Calculated properties

[r²SCAN] Co5 Cr1 [Cmmm] (remark: doubtful: it includes the strain energy of another functional's geometry): formation energy = 0.19 eV/atom